First-principles data

According to r2SCAN meta-GGA, an O atom (bonded to 1 In, 1 Ga and 2 Zn; to 1 In, 1 Ga and 1 Zn without the defect; 3.70 Å from the defect) at an O vacancy holding one H (charge +1; as H on metal; the missing O was bonded to 1 In, 1 Ga and 1 Zn; nearest metals In at 1.9 Å, Ga at 2.3 Å, Zn at 2.4 Å, In at 2.8 Å and In at 3.4 Å) in InGaZnO4 in the amorphous state (remark: not checked against measurements; a learned potential made the glass; without the cell's charged background, about 0.2 eV higher per unit of positive charge; with the core hole its sign may differ) has an initial-state ΔBE(O 1s) vs. the O mean in the defect-free film of 0.16 eV and an O 1s binding energy shift in the initial-state approximation, relative to the same atom without the defect of -0.11 eV.